## fluorinated ZnO(10-10) (wurtzite) with F at 11.9 per nm², surface Zn atom (bonded to F and 2 O, and to Cl of the adsorbate; 1.0 Å below the adsorbate-free surface's top heavy atom) beside reacted BCl3 (split into BCl2 (on O) and Cl (on Zn)), adsorbate coverage of 0.75 per nm²
HSE06 ΔSCF on r²SCAN+rVV10 geometries results
remark: its lab check passed, but had no case like this; the surface is metastable, as it has a lower form; its calibration, in a metal, may not carry over; other products may be lower
BE(Zn 2p3/2) relative to E_vac of the surface prior to adsorption (single-line experimental calibration): 1029.01 eV